hybrid DFT (HSE06) predicts that Pd (R-3m) has a DOS near EF (about ±0.2 eV) of 1.739 states/eV per atom and a mean magnitude of the group velocity on the Fermi surface of 2.940 10⁵ m/s.
DFT (r2SCAN) predicts that the (010) face of BaLa5Sb6 (C2/m) (thickness t = 20.8 Å) (remark: doubtful: the cells may differ in a second way, such as a distortion that only some of them made, so their differences needn't come from the stated change) has a DOS near EF (about ±0.2 eV) of 0.261 states/eV per atom.
DFT (PBEsol) gives the (10-10) surface of AuBi (P63/mmc) (11.9 Å film) a DOS near EF (about ±0.2 eV) of 0.404 states/eV per atom.
hybrid DFT (HSE06) predicts that the (100) face of SrRhGa3 (I4mm) (thickness t = 8.7 Å) has a DOS near EF (about ±0.2 eV) of 0.464 states/eV per atom.
optB86b-vdW gives the (110) face of Nb2MoZn (P4/mmm) (thickness t = 4.6 Å) a DOS near EF (about ±0.2 eV) of 1.469 states/eV per atom.
DFT (r2SCAN) gives the (10-10) surface of Ti2NSb (P63/mmc) (13.9 Å film) a DOS near EF (about ±0.2 eV) of 0.692 states/eV per atom.
hybrid DFT (HSE06) predicts that TaNbCrFe (P4mm) has a DOS near EF (about ±0.2 eV) of 0.531 states/eV per atom, a degree of spin polarisation around EF of 5.11 % and a highest spin moment of any atom of 2.368 Bohr magnetons.
MS1 predicts that an atomically thin sheet of Sn2Te3 (R-3m) (2L) (remark: doubtful) has a DOS near EF (about ±0.2 eV) of 0.504 states/eV per atom.
DFT (PBEsol) predicts that the (100) face of BaIrGe (P4/nmm) (thickness t = 8.4 Å) (remark: doubtful) has a DOS near EF (about ±0.2 eV) of 0.500 states/eV per atom.
r2SCAN+rVV10 predicts that an atomically thin sheet of IrCo3Te8 (C2/m) (1L) has a DOS near EF (about ±0.2 eV) of 0.491 states/eV per atom.
DFT (r2SCAN) predicts that a (110) slab of Zr2PdAl (about 11 Å thick, with gallium in place of the outermost aluminum) has a DOS near EF (about ±0.2 eV) of 0.730 states/eV per atom.
DFT (LDA) gives the (101) surface of AgCu5Zn4 (P4/mmm) (8.6 Å film) (remark: doubtful: the k-mesh, or the interpolation on it, may be too coarse) a DOS near EF (about ±0.2 eV) of 0.318 states/eV per atom.
r2SCAN+SOC gives PdTl2 (I4/mcm) a DOS near EF (about ±0.2 eV) of 0.419 states/eV per atom.
DFT (LDA) predicts that the (001) face of Ru3Rh2CoAl6 (Immm) (thickness t = 18.8 Å) has a DOS near EF (about ±0.2 eV) of 0.469 states/eV per atom.
hybrid DFT (HSE06) predicts that the (11-20) face of CrMo3C2N2 (P3m1) (thickness t = 4.2 Å) has a DOS near EF (about ±0.2 eV) of 0.434 states/eV per atom.
HSE12s gives a (100) film of BaAuNiSn2 (about 9 Å thick (on the ordered crystal's own axes)) a DOS near EF (about ±0.2 eV) of 0.586 states/eV per atom.
hybrid DFT (HSE06) gives Co2Al3 (I4/mmm) a DOS near EF (about ±0.2 eV) of 0.210 states/eV per atom, a degree of spin polarisation around EF of 36.04 % and a highest spin moment of any atom of 0.988 Bohr magnetons.
r2SCAN+D3(BJ) predicts that a sheet of Hf2TaSe6 (C2/m) (1 layer) has a DOS near EF (about ±0.2 eV) of 0.314 states/eV per atom.
BEEF-vdW predicts that the (100) face of ZrPd2Zn2 (P4/mbm) (thickness t = 11.0 Å) has a DOS near EF (about ±0.2 eV) of 0.705 states/eV per atom.
hybrid DFT (HSE06) predicts that a (001) slab of ordered LaP0.8As0.2 (approximately 11 Å thick, {110} in cubic notation, with cerium replacing the outermost lanthanum) has a DOS near EF (about ±0.2 eV) of 0.225 states/eV per atom, a degree of spin polarisation around EF of 13.01 % and a highest spin moment of any atom of 0.978 Bohr magnetons.
DFT (PBEsol) gives the (101) face of Zr2Sn (I4/mcm) (thickness t = 6.6 Å) a DOS near EF (about ±0.2 eV) of 1.235 states/eV per atom.
r2SCAN+rVV10 predicts that the (110) face of Nb8In (I4/mmm) (thickness t = 20.8 Å) has a DOS near EF (about ±0.2 eV) of 1.044 states/eV per atom.
r2SCAN+D3(BJ)+SOC predicts that the (100) surface of AgAl (C2/m) (12.2 Å film) has a DOS near EF (about ±0.2 eV) of 0.362 states/eV per atom.
HSEsol predicts that the (100) face of SrPdAuSn2 (P4/nmm) (thickness t = 9.3 Å) has a DOS near EF (about ±0.2 eV) of 0.450 states/eV per atom.